Calculated properties

With r2SCAN+rVV10, we obtain for a surface O atom (bonded to 2 Zr, and to Si of the adsorbate; 0.1 Å above the adsorbate-free surface's top heavy atom) beside reacted SiF4 (split into F3Si (on O and Zr) and F (on Zr)) on clean monoclinic ZrO<sub>2</sub>(-111) surface (coverage 0.75 per nm²) (remark: other products may be lower) a shortest O-Zr bond distance of 2.24 Å, a distance from O to its farthest bonded Zr neighbor of 2.28 Å and a surface–adsorbate O–Si bond length of 1.59 Å.